DFT results

The (11-20) surface of ZrTa2SiC4 (#156) (6.7 Å thin film) was studied in DFT-PBEsol, where its ionization energy equals 3.92 eV.
Within DFT-r2SCAN, the (010) surface of GaAlTe3 (Cc) (18.9 Å film) is found to have an ionization energy of 5.18 eV.
Within TM, the (110) surface of Ba4PbAt4 (#12) (9.6 Å thin film) is found to have an ionization energy of 3.04 eV.
Within rVV10, a two-dimensional structure of InSe2 (#12) (3-layer-thick film) is found to have an ionization energy of 5.62 eV.
Within HISS, a sheet of Pd2SeS3 (Pc) (3 layers) is found to have an ionization energy of 5.95 eV.
A two-dimensional structure of ZrS2Br2 was studied in DFT-PBEsol, where its ionization energy equals 6.14 eV.
Within HSE06+D3(BJ), a two-dimensional structure of InGaSe3 (#11) (4-layer-thick film) is found to have an ionization energy of 6.57 eV.
Within DFT-r2SCAN, the (110) surface of Rb2PtH6 (#225) (8.9 Å thin film) is found to have an ionization energy of 5.78 eV.
The (11-20) surface of TlCdSbBr6 (#149) (10.7 Å thin film) was studied in r2SCAN+rVV10, where its ionization energy equals 6.78 eV.
The (100) surface of ordered Si0.5Ge0.25Sn0.25 (#10) (6.7 Å layer with hydrogen surface passivation) was studied in HISS+SOC, where its ionization energy equals 4.80 eV.
The (110) surface of Lu2Zr2O7 (C2/m) (16.3 Å film) was studied in DFT-r2SCAN, where its ionization energy equals 6.81 eV.
The (101) surface of AuGaSe2 (#84) (17.6 Å thin film) was studied in DFT-HSE06, where its ionization energy equals 6.56 eV.
Within optB88-vdW, the (11-20) surface of Mg2CdZnTe4 (#160) (9.0 Å thin film) is found to have an ionization energy of 5.67 eV.
Within DFT-PBEsol, a film with its surfaces parallel to the (100) planes of Ba2MgAsSb (approximately 10 Å thick, indexed in the ordered unit cell, with Ca on the outermost Ba sites) is found to have an ionization energy of 3.79 eV.
The (11-20) surface of SrTiF6 (#166) (14.3 Å thin film) was studied in DFT-PBEsol (remark: doubtful: this method may have relaxed the cell to another structure than the given one), where its ionization energy equals 9.46 eV.
Within DFT-r2SCAN, the (100) surface of SrAc2S2H4 (I4/mmm) (6.2 Å film) is found to have an ionization energy of 3.71 eV.
Within TASK, the (100) surface of Sr2ZnSb2 (#36) (9.2 Å thin film) is found to have an ionization energy of 3.54 eV.
Within DFT-r2SCAN, the (001) surface of foordite (SnNb2O6) (11.1 Å thin film) is found to have an ionization energy of 6.89 eV.
The (010) surface of Ga3AlBAs5 (#8) (5.8 Å thin film) was studied in DFT-r2SCAN, where its ionization energy equals 5.32 eV.
A film with its surfaces parallel to the (11-20) planes of BaAlSnH (approximately 11 Å thick, indexed in the ordered unit cell, with Cl on the outermost H sites) was studied in DFT-r2SCAN, where its ionization energy equals 4.22 eV.
The (100) surface of GaAl2N3 (#119) (9.4 Å thin film) was studied in HISS, where its ionization energy equals 6.90 eV.
A two-dimensional structure of InSbS4 (#10) (2-layer-thick film) was studied in r2SCAN+rVV10, where its ionization energy equals 6.60 eV.
The (010) surface of In2Ga3AsSb4 (#44) (8.8 Å thin film) was studied in HISS, where its ionization energy equals 5.05 eV.
Within r2SCAN-L, the (11-20) surface of Na2ThP2 (P-3m1) (10.9 Å film) is found to have an ionization energy of 3.71 eV.
The (100) surface of SnGe2Si2 (C2/m) (10.1 Å film, hydrogen-capped) was studied in HSE03, where its ionization energy equals 4.80 eV.
The (100) surface of stannite Ag2CdGeSe4 (I-42m) (11.7 Å film) was studied in DFT-r2SCAN, where its ionization energy equals 6.10 eV.
Within DFT-PBEsol, the (010) surface of Cd5S3SeTe (#44) (8.5 Å thin film) is found to have an ionization energy of 5.33 eV.
Within DFT-r2SCAN, the (001) surface of ScSbO4 (#14) (13.2 Å thin film) is found to have an ionization energy of 7.11 eV.
Within DFT-HSE06, the (010) surface of BaBi2O6 (#70) (6.1 Å thin film) is found to have an ionization energy of 7.29 eV.
Within DFT-r2SCAN, the (10-10) surface of AgAlO2 (P63/mmc) (5.0 Å film) is found to have an ionization energy of 5.24 eV.
The (010) surface of AgInSeTe (Cc) (4.4 Å film) was studied in DFT-HSE06, where its ionization energy equals 6.20 eV.
The (100) surface of Tl3SeF (P21/m) (15.2 Å film) was studied in MS0, where its ionization energy equals 3.81 eV.